{"formula": "Fe6CoIr", "sg": "Cmmm", "xc": "DFT (r2SCAN)", "Fermi-level density of states [per eV per atom]": 0.30}